Computed values

Calculations on the gas-phase reaction ZnMe(NHEt) → ZnHMe + HN=CHMe with CCSD(T)//PBE0-D3(BJ) (remark: not checked against measurements) yield a one-step enthalpy of the transition state relative to the reactants at 298 K of 165.9 kJ/mol. Calculations on perovskite-structured SrTiO₃ ((111) film at +3% biaxial strain, space group Cc, pseudocubic axes a ≤ b ≤ c) with r²SCAN+rVV10 (remark: not checked against measurements; omits the quantum motion that keeps real SrTiO3 non-polar) yield an average polar shift of Ti in the a direction of 0.117 Å, a polar displacement parallel to b averaged over titanium sites of 0.092 Å and a site-averaged Ti polar displacement δ_c of 0.092 Å. With LAK on r²SCAN geometries, we obtain for an O atom (bonded to 3 In at 2.08 to 2.16 Å) in non-crystalline In–Ga–Zn oxide with [In]:[Ga]:[Zn] = 4:2:3 (quenched sample no. 3, free of defects) (remark: such values missed their lab check; a learned potential made the glass; the sign means little, as η is near 1) a C_Q(¹⁷O) of -3.29 MHz. Calculations on the gas-phase abstraction Ir(EtCp)(cod) + H → Ir(cyclo[CH2CH2CHCHCH2CHCHCH])(EtCp) + H2 (cod: 1,5-cyclooctadiene) with ωB97M-V//ωB97X-D3(BJ) (remark: this method missed its lab check on activation energies) yield an activation enthalpy at 298 K relative to the separated reactants on the doublet surface of 15.3 kJ/mol. Calculations on a pair made of an O self-interstitial and an O self-interstitial in alpha-Al₂O₃ (charge 0, C2 symmetry, local vibrational mode: the highest of 4 found about its light atoms) with HSE06 at r²SCAN's lattice (remark: its lab check passed, but had no case like this; the structure may be metastable in r2SCAN) yield a mode frequency (harmonic) of 1362 cm⁻¹. Calculations on the gas-phase reaction GaH2(OH) → GaH + H2O with ωB97M(2)//PBE0-D3(BJ) (remark: not checked against measurements) yield a one-step enthalpy of the transition state relative to the reactants at 298 K of 249.3 kJ/mol. With r²SCAN+rVV10, we obtain for a 3-layer stack of GaS in AbbA BaaB AbbA stacking (stacking sequence read from the bottom up, capital letters denote anions) an a (constrained to the monolayer lattice constant a_ML) of 3.576 Å. With ωB97M-V without VV10//ωB97X-D3(BJ), we obtain for gaseous TaHF3 (name: trifluorohydridotantalum) (remark: not checked against measurements) a static electronic polarizability (α_xx + α_yy + α_zz)/3 of 6.28 Å3. Calculations on an H atom (neighbours Zn at 1.83 Å (which has 5 O), Ga at 2.04 Å (4 O); nearest O at 2.30 and 2.33 Å) with the most spin in its sphere at interstitial H (charge 0; as H on metal; nearest metals Zn at 1.8 Å, Ga at 2.0 Å, Zn at 2.7 Å, In at 3.1 Å and Ga at 3.1 Å) in InGaZnO₄ (amorphous, quench rate = 270 K/ps) with LAK on r²SCAN geometries (remark: a learned potential made the glass; the structure isn't a minimum in HSE06; this form is never the stable one in HSE06) yield a s contribution to the local spin moment in the PAW sphere of 0.257 electrons. Calculations on the polar Pca2₁ phase of HfO₂ with 3.12 cat.% Mg and compensating vacancies on 1.56% of O sites ((111) film, biaxial strain ε = -2%, one quasi-random cation arrangement in a Hf₃₁MgO₆₃ cell) with HSE06 on r²SCAN+rVV10 geometries (remark: not checked against measurements) yield a calculated electronic band gap (counting any defect levels) of 5.40 eV. Calculations on a Mo atom (in ClMoO; bonded to O and Cl, and to 3 Mo of the surface) of reacted MoOCl4 (split into ClMoO (on Mo) and 3 × Cl (on Mo)) on adsorbate-free Mo(110) (at a coverage of 0.89/nm²) with PBEsol ΔSCF on r²SCAN+rVV10 geometries (remark: not checked against measurements; other products may be lower; less sure for a transition metal in a compound) yield a vacuum-referenced Mo 3d5/2 BE shift (WF of the adsorbate-free surface added) from Mo coordinated to O and 4 Cl in MoOCl₄ vapor of -7.28 eV. With r²SCAN+rVV10//rev-vdW-DF2, we obtain for the reaction Pt(CH3)2(cod)(g) + 1/2 Si2Cl6(g) → PtSi(s) + CH2CHCCH(g) + 1/2 C2H4(g) + 3/2 C2H2(g) + 2 CH3(g) + 3 HCl(g) (cod: 1,5-cyclooctadiene) (remark: this method missed its lab check, putting depositions too far uphill) a ZPE-uncorrected reaction energy (electronic energies only) of 10.87 eV, a ΔG_rxn (200 °C, each gas at 1 bar) of 4.90 eV, a ΔG_rxn (300 °C, each gas at 1 bar) of 3.84 eV and a ΔG_rxn (400 °C, each gas at 1 bar) of 2.77 eV.